DFT results

monoclinic Na2CaHfTe4 (No. 10), at 2 GPa / PET-MAD-S 1.6 (machine-learned potential) (remark: without LO-TO splitting) / top optical phonon: 224 cm-1
CrB-type tantalum monoboride, -0.75% uniaxial strain along [001] / optB88-vdW (remark: without LO-TO splitting) / top optical phonon: 582 cm-1
CsRbBr2F2 (I4mm), at 4 GPa / PBEsol (remark: without LO-TO splitting) / top optical phonon: 319 cm-1
tetragonal Mg3Y2Lu (No. 123) / r2SCAN (remark: without LO-TO splitting) / top optical phonon: 230 cm-1
SrCa2O3 (P-3m1), at 6 GPa / r2SCAN (remark: without LO-TO splitting) / top optical phonon: 532 cm-1
InSnF5 (Immm), -1.5% biaxial strain in the (001) plane / PBEsol (remark: without LO-TO splitting) / top optical phonon: 558 cm-1
cubic Mn3Al (No. 225) / r2SCAN (remark: not the ground state; doubtful; without LO-TO splitting) / top optical phonon: 350 cm-1
monoclinic Pb2Cd2SeSTe2 (No. 6) / r2SCAN (remark: without LO-TO splitting) / top optical phonon: 193 cm-1